Calculated properties

According to PBEsol ΔSCF on r²SCAN+rVV10 geometries, a P atom (in Cl2P; bonded to 2 Cl, and to O of the surface) of reacted PCl3 (split into Cl2P (on O and Zr) and Cl (on Zr)) on clean ($\bar{1}$11)-oriented monoclinic ZrO$_2$ surface (coverage 0.75 × 10¹⁴ cm⁻²) (remark: its lab check passed, but had no case like this; other products may be lower) has an E$_B$(P 2p3/2) (adsorbate-free surface E$_{vac}$ = 0, calibrated to one experimental line) of 138.17 eV.
At the HSE06 ΔSCF on r²SCAN+rVV10 geometries level, a surface P atom (bonded to 3 In, and to N of the adsorbate; 0.3 Å below the adsorbate-free surface's top heavy atom) beside reacted Sn(NMe2)4 (split into C6H18N3Sn (on In) and C2H6N (on P)) on bare InP(110) (coverage 0.68 per nm²) (remark: its lab check passed, but had no case like this; other products may be lower) shows an E$_B$(P 2p3/2) (adsorbate-free surface E$_{vac}$ = 0, calibrated to one experimental line) of 134.49 eV and a P 2p3/2 binding energy shift relative to the substrate peak of 1.14 eV.
At the r²SCAN ΔSCF on HSE06 geometries level, an added P atom (bonded to 4 Si at 2.33 to 2.37 Å; 3.2 Å into the Si0.75Ge0.25 from the Si0.75Ge0.25/SiO2 interface at the channel's upper face) at P on Si's site with added H (charge 0; 1.9 Å into the Si0.75Ge0.25 from the Si0.75Ge0.25/SiO2 interface at the channel's upper face) in a stack of HfO2/SiO2 on Si0.75Ge0.25(001) strained to Si (remark: atoms' shifts narrowly missed their lab check; one small model of the interface; the alloy is an ordered stand-in) shows a P 2p3/2 line position on the binding-energy scale (Si$_{0.75}$Ge$_{0.25}$ VBM at zero, calibrated to one measured line) of 129.69 eV.